| Formula | Symmetry | Functional | Volume [Å³/atom] |
|---|---|---|---|
| Tm11Sb2Te20 | P2/m | r2SCAN | 34.1 |
| Cs2AgYCl6 | Fm-3m | r2SCAN+rVV10 | 30.0 |
| NaNi34Zn23GaGe5 | Amm2 | r2SCAN | 11.7 |
| Cd2TaN3 | Cmc2_1 | r2SCAN | 15.4 |